YMg11Al (C2/m) by DFT (r2SCAN) → shortest Mg–Al distance 2.89 Å, shortest Mg–Mg distance 2.89 Å, shortest Y–Mg distance 3.56 Å
In2Se5 (I4/m) by r²SCAN+rVV10 → shortest In–Se distance 2.62 Å, shortest Se–Se distance 2.67 Å
Y2V3O9 (P2_1) by r²SCAN+U → shortest V–O distance 1.73 Å, shortest Y–O distance 2.21 Å
Y6Al3O (Cmc21) by DFT (r2SCAN) → shortest Y–O distance 2.17 Å, shortest Al–Al distance 2.66 Å, shortest Y–Al distance 3.09 Å
Sr2Ag3In4Sn (P-4m2) by DFT (r2SCAN) → shortest Ag–In distance 2.72 Å, shortest In–Sn distance 2.90 Å, shortest Sr–Ag distance 3.50 Å
YScSb (I4/mmm) by r²SCAN+rVV10 → shortest Sc–Sb distance 3.05 Å, shortest Y–Sb distance 3.15 Å
VPd4Au3 (I4/mmm) by DFT (r2SCAN) → shortest Pd–Au distance 2.74 Å, shortest V–Pd distance 2.74 Å
LuFe4Cm3O12 (Pm) by r²SCAN+U → shortest Fe–O distance 1.99 Å, shortest Lu–O distance 2.20 Å, closest curium–oxygen separation 2.31 Å